Computed values

Compound & Case & Functional & Remark & Oxygen K-edge photoabsorption cross section at peak 1 of 2 [Mb] & X-ray absorption cross-section σ at the 2nd of 2 O K-edge peaks [Mb] \\
\hline
amorphous InGaZnO$_{4}$ with a low mass density of 5.24 g cm⁻³ & O atom (neighbours Ga at 1.79 Å (which has 4 O), Zn at 1.91 Å (4 O), Zn at 1.96 Å (4 O)), defect-free, quenched sample 1, 1 eV broadening, energy scale calibrated to ZnO's measured peak & r2SCAN with half a core hole & not checked against measurements; a learned potential made the glass & 0.90 & 1.31 \\